At the DFT-LDA level, trigonal SiGe4C (P3m1) (external pressure of 4.5 GPa) shows a lowest optical-branch frequency at the BZ center (negative for an imaginary mode) of 63.79 cm-1.

According to HSE06+D3(BJ), orthorhombic SnCu2SiO6 (Pmm2) (same cell size and shape as Cu2SnGeO6) has a calculated E_g of 2.82 eV.

At the rev-vdW-DF2 level, tetragonal intermetallic Ta2Pd (P4/nmm) (+2.25% shear deformation between [001] and [100]) shows a calculated E_g of 0.00 eV.

At the r²SCAN+D3(BJ)-ATM level, monoclinic Ga2Cu2SeSTe2 (C2) shows a V/N of 23.3 Å3/atom.

According to DFT (PBEsol), triclinic Zn5S3TeSe (P1) has a bulk elastic modulus of 69 GPa.

At the hybrid DFT (HSE06) level, stannite-type ZnCu2SiS4 (remark: doubtful: the cell isn't fully relaxed) shows a calculated direct band gap of 2.582 eV and a direction-averaged hole mass m_h (harmonic mean) of 0.587 m₀. Measurements on ZnCu2SiS4 (wurtz-stannite, Pmn21) find a smallest direct gap of 3.48 eV (single crystal, E parallel to c, extrapolated to 0 K, piezoreflectance).

At the PET-OMAD-S (machine-learned potential) level, trigonal Zn3Cd3S2Te4 (P3m1) (+2.25% shear deformation between [1-100] and [0001]) (remark: without LO-TO splitting) shows a highest-frequency Γ mode without LO–TO splitting of 301 cm-1.

At the optB88-vdW level, monoclinic CdAg2GeSeTe3 (Cm) (uniaxially strained by +2% along [100]) shows a V/N of 31.5 Å3/atom.

According to PBEsol+DMFT, tetragonal intermetallic Ag2Rh3Zn (P4/mmm) (same cell size and shape as Ag2Cu3Zn) has a long-time d-shell moment in the paramagnet (maximum over sites) of 0.319 μB, a max. d-shell μ_inst of 1.237 μB and a quasiparticle mass enhancement of 1.333.

According to DFT (r2SCAN), tetragonal ZrNi2Si2 (zirconium nickel silicide) (I4/mmm) (+1.5% strain along the [001] axis, no transverse cell relaxation) has a mean density of states in a window of roughly ±0.2 eV centred on E_F of 0.578 states/eV per atom, a Drude ħω_p (rms average over x, y and z) of 5.231 eV, an in-plane Drude plasma frequency of 4.521 eV, an ω_p ∥ c of 6.419 eV, a bulk resistivity × MFP, directional mean of 9.845 10⁻¹⁶ Ω m² and a resistivity–mean free path product in the basal plane of 12.07 10⁻¹⁶ Ω m².

According to SCAN, trigonal ordered CdS0.5Te0.5 (P3m1) has a conduction-band effective mass of 0.10 m₀.

According to DFT (PBEsol), monoclinic ordered Sc0.5In0.5N (P2/m) has an E_form of -0.94 eV per atom.

According to PET-OMat-S (machine-learned potential), trigonal YTlPbI6 (yttrium thallium lead iodide) (P312) has an elastic constant C44 of 4.23 GPa, a Poisson's ratio from the Hill-averaged bulk and shear moduli of 0.327, a longitudinal wave velocity of the polycrystalline aggregate of 1.813 km s⁻¹, a transverse acoustic velocity v_T in polycrystalline form of 0.919 km s⁻¹ and a Debye temperature derived from elastic moduli of 84.07 K.

According to HISS+SOC, orthorhombic Sc2Si3 (scandium silicide) (Imm2) has a mean density of states in a window of roughly ±0.2 eV centred on E_F of 0.263 states/eV per atom.

According to DFT (r2SCAN), monoclinic GaAlCuS3Br (Cm) has a smallest first-neighbour distance of aluminum of 2.255 Å and a maximum first-shell bond length around aluminum of 2.300 Å.

According to AM05, monoclinic Ca2N2H (C2/c) has an E_form of -0.80 eV per atom.